{"compound": "clausthalite (lead monoselenide)", "system": "lithium substitutional on lead, in the growth that favours it most", "method": "r2SCAN+rVV10 with HSE06 band edges", "formation energy with Fermi level at valence band top (charge 0) [eV]": 0.27, "formation energy with Fermi level at valence band top (charge -1) [eV]": 0.27}